monoclinic zirconium oxide in P2_1/c, Cl_O-Sr_Zr complex, charge -2, spin 1/2, on the O site with 3 Zr at a mean 2.09 Å, about C1 symmetry, nucleus: Zr with 7 O at 2.05 to 2.27 Å, 5.57 Å from the atom with the most spin; HSE (remark: not checked against measurements); quadrupolar coupling constant of ⁹¹Zr: -26.1 MHz; η: 0.14